DFT results

ZrHf₂CaN₄ in #10 / r²SCAN / modulus of rigidity (G): 171 GPa / tensile modulus: 410 GPa
Nb2TeSe3I4 in P-1 / r²SCAN+rVV10 / modulus of rigidity (G): 12 GPa / tensile modulus: 32 GPa
Mo₃VSn₃SbO₁₆ in #11 / r²SCAN / modulus of rigidity (G): 16 GPa / tensile modulus: 37 GPa
ZrTiC2 in R-3m / r²SCAN / modulus of rigidity (G): 175 GPa / tensile modulus: 423 GPa
BeTa₃B₅ in #155 / r²SCAN / modulus of rigidity (G): 241 GPa / tensile modulus: 569 GPa
BeMgTe₂ in #26 / r²SCAN+rVV10 / modulus of rigidity (G): 21 GPa / tensile modulus: 55 GPa
HfTaN3 in R3c / r²SCAN / modulus of rigidity (G): 98 GPa / tensile modulus: 259 GPa
CaNiO3 in Pnma / r²SCAN / modulus of rigidity (G): 91 GPa / tensile modulus: 233 GPa
Y₃Si₂As in #59 / r²SCAN / modulus of rigidity (G): 60 GPa / tensile modulus: 145 GPa
Al₃CuTi₅ in #193 / r²SCAN / modulus of rigidity (G): 79 GPa / tensile modulus: 193 GPa
IrO3 in R-3c / r²SCAN / modulus of rigidity (G): 103 GPa / tensile modulus: 244 GPa
Ca4Ir6O19 in I23 / r²SCAN / modulus of rigidity (G): 35 GPa / tensile modulus: 93 GPa